According to r2SCAN+rVV10, (NH₄)₂PO₃F (Pna2₁, #33) has a formation energy of -1.19 eV per atom.

At the r2SCAN+rVV10 level, AlSnSe (R-3m, #166) shows a width of hyperbolic range of 0.20 eV and a mean interband ε2 from 800 to 2500 nm of 3.3.

According to r²SCAN, Sr2YBiCu2O7 (Ima2) has a bulk over shear modulus of 1.93, a longitudinal sound speed of 5.40 km/s, a transverse sound speed of 2.99 km/s, a mean sound speed of 3.33 km/s, a Debye temperature of 413 K and a minimum lattice thermal conductivity of 1.1 W/(m K).

According to r²SCAN, Sc₂GaB₂ (Cmmm, #65) has a volume of 13.3 Å³ per atom.